Calculated properties

r2SCAN+D3(BJ)-ATM predicts that rhombohedral Ga7P2Bi2Sb3 (space group R3m, #160) has a mean atomic volume of 27 Å³/atom.
PBEsol gives monoclinic Sc3Se2O2 (space group C2/m, #12) a mean atomic volume of 16 Å³/atom.